DFT results

When orthorhombic Na2NiTe2 (Cmc21, no. 36) (gap: own, wavelength: 2000, thickness: 500) is calculated with r2SCAN with independent particles and r2SCAN's gap, at 2000 nm, the RI at 2000 nm is 3.25 and the Δn(2000 nm) is 1.048.